Calculated properties

Calculations on Hf₄AlN₄ [No. 87] with PET-OMat-S (machine-learned potential) yield a bulk modulus K of 180 GPa.

Calculations on magnesium aluminate spinel [No. 227] (uniaxially strained by +1.6% along [110]) with rigid-ion Morse (force field) yield an energy difference ΔE with respect to the unstrained lattice of 1.583 meV per atom and a stress along the uniaxial loading direction (positive for tension) of 3.332 GPa.

Calculations on AlAgMgTe₃ [No. 8] with r2SCAN meta-GGA yield a conduction-band effective mass of 0.19 m0.

With HSE06 hybrid DFT, we obtain for ZrAl2Si [I4/mmm] (remark: doubtful: it includes the strain energy of another functional's geometry) a formation energy from the elements of -0.51 eV/atom.

Calculations on TlPbCsCl₆ [No. 149] with PBEsol+D3(BJ) yield a computed band-gap energy of 2.08 eV.

Calculations on VNb₂C₃ [No. 123] with PET-OMat-S (machine-learned potential) yield a Hill shear modulus of 170.2 GPa, a Young's modulus (Voigt–Reuss–Hill average) of 426.5 GPa, an elastic modulus C11 of 508.8 GPa, an elastic modulus C12 of 217.2 GPa, an elastic modulus C13 of 139.8 GPa and an elastic modulus C33 of 573.9 GPa.

With GGA-PBEsol, we obtain for InAl₂Y₆Mg₃ [No. 71] (shear strain of +1.5% between the [010] and [001] directions) a lowest ω_opt(Γ) (< 0 if imaginary) of 50.33 cm-1.

Calculations on Ba2ZrS2Te2 [I4/mmm] with SevenNet-l3i5 (machine-learned potential) yield a Hill shear modulus of 16.96 GPa, a Young's modulus (Voigt–Reuss–Hill average) of 44.85 GPa, an elastic modulus C11 of 88.99 GPa, an elastic modulus C12 of 35.13 GPa, an elastic modulus C13 of 20.20 GPa and an elastic modulus C33 of 60.53 GPa.

With r²SCAN+rVV10, we obtain for ZrGe₂ (zirconium digermanide) [No. 70] (same cell size and shape as TaGe₂) a density of states N(E) averaged over approximately EF ± 0.2 eV of 0.278 states/eV per atom.

With GGA-PBEsol, we obtain for ZnAlBO4 [I-4] (+1.6% biaxial strain in the (001) plane) (remark: without LO-TO splitting) a top zone-centre optical mode of 931 cm-1.

With vdW-DF3-opt2, we obtain for MgSc2Ru [P4/mmm] a density of states N(E) averaged over approximately EF ± 0.2 eV of 0.566 states/eV per atom and an average electron speed at the Fermi level of 3.373 10⁵ m/s.

Calculations on ordered BaZn₂Al₀.₅Ga₀.₅In [No. 38] with r2SCAN meta-GGA yield a density of states N(E) averaged over approximately EF ± 0.2 eV of 0.380 states/eV per atom.

With HSE06 hybrid DFT, we obtain for CdCu₂SiSeSTe₂ [No. 1] a highest Γ-point phonon frequency of the simulation cell of 463.2 cm-1 and a ΔE_mix vs. C2 Cu₂CdSiS₂Te₂ and C2 Cu₂CdSiSe₂Te₂ of 0.625 meV per atom.

With GGA-PBEsol, we obtain for Al₂Co₂Ti [No. 139] (pressure: 6 GPa) a net spin moment of 0.50 μ_B/atom.

With OFR2, we obtain for Sc₂PBi [No. 194] (+0.5% equibiaxial strain in (11-20)) a computed band-gap energy of 0.00 eV.

Calculations on WNbCSn [No. 164] with GGA-PBEsol yield a density of states N(E) averaged over approximately EF ± 0.2 eV of 0.546 states/eV per atom, a Hill shear modulus of 75.13 GPa, a Young's modulus (Voigt–Reuss–Hill average) of 199.7 GPa, an elastic modulus C11 of 281.5 GPa, an elastic modulus C12 of 140.8 GPa and an elastic modulus C13 of 151.6 GPa.

Calculations on SnTe₂ (tin ditelluride) [No. 164] with r²SCAN+SOC yield a density of states N(E) averaged over approximately EF ± 0.2 eV of 0.569 states/eV per atom.

With GGA-PBEsol, we obtain for MoGaN2 [P3m1] a volume per atom of 11.5 Å³ per atom.

With GGA-PBEsol, we obtain for SnPb3SSe3 [Pmm2] a formation energy from the elements of -0.52 eV/atom.

Calculations on AlPS3Se [P1] (+1.6% biaxial strain in the (001) plane, other dimensions held) with GGA-PBEsol yield a lowest ω_opt(Γ) (< 0 if imaginary) of 73.05 cm-1, an average ε∞ of 5.659 and a zero-frequency electronic refractive index (directional average) of 2.379.

Calculations on WRuNi2 [I-4m2] with GGA-PBEsol yield a lowest ω_opt(Γ) (< 0 if imaginary) of 150.6 cm-1, a phonon-limited basal-plane resistivity at 300 K of 22.87 micro-ohm cm, a 300 K lattice-scattering resistivity along c of 16.69 micro-ohm cm, an electron-phonon coupling parameter of 0.326 and an electron mean free path at 300 K of 5.734 nm.

With HSE06+D3(BJ), we obtain for SiSSe [No. 46] a computed lowest direct band-gap energy E_dir of 3.545 eV.

With r2SCAN meta-GGA, we obtain for Sc₂AsO₂ [No. 139] a formation energy from the elements of -2.83 eV/atom.

Calculations on cubic Laves phase Cr₂Nb (+1.6% axial strain along [001] at fixed cross-section) with HSE06 hybrid DFT yield a computed band-gap energy of 0.00 eV.